trigonal ordered HgSe₀.₇₅Te₀.₂₅ [P3m1, no. 156], In at the Hg position (site 1 of 4), 1 of 16 replaced by DFT (r2SCAN) -> energy of substitution -0.55 eV
tetragonal Pt₅InP [P4/mmm, no. 123], Cd at the In position, 1 of 4 replaced by PET-MAD-S 1.6 (machine-learned potential) -> energy of substitution 0.59 eV
trigonal Ga₂NP [P3m1, no. 156], C at the N position, 1 of 9 replaced by DFT (PBE) -> energy of substitution 1.26 eV
tetragonal NbN [I4₁md, no. 109], S at the N position, 1 of 18 replaced by DFT (PBEsol) (remark: doubtful: it includes the strain energy of another functional's geometry) -> energy of substitution 2.31 eV
Cd2ZnTe3 [P3m1], Li substituting for Zn, 1 in 4 by MACE-MPA-0 (machine-learned potential) -> energy of substitution -0.77 eV
monoclinic ordered Ga₀.₅Al₀.₅P₀.₆₂₅As₀.₃₇₅ [Cm, no. 8], Sn at the P position (site 2 of 5), 1 of 10 replaced by DFT (r2SCAN) -> energy of substitution 2.68 eV
rhombohedral KCu₄As₂ [R3̄m, no. 166], Zn at the As position, 1 of 8 replaced by PET-OMAD-S (machine-learned potential) -> energy of substitution 0.91 eV
Ge2SiN4 [Pm], In substituting for Ge (site 3 of 4), 1 in 12 by DFT (LDA) (remark: doubtful: it includes the strain energy of another functional's geometry) -> energy of substitution 2.79 eV